- CuS₂Y [P2₁/c, monoclinic]: TPSSh calculated largest energy gap near the Fermi level 1.974 eV, calculated HOMO-LUMO energy gap ΔEHL 1.974 eV